Computed values

The recoil ejection of Si from the surface of bare β-Si3N4(10-10) (kick along the outward normal to the Si atom, which has 4 Si-N bonds to the surface and lies 0.55 Å below the highest atom, 1.32 nm² cell at 0 K) was studied in HSE06 on r²SCAN geometries (remark: not checked against measurements), where its frozen-atom removal energy (to take neutral Si far away with every atom frozen) equals 14.07 eV.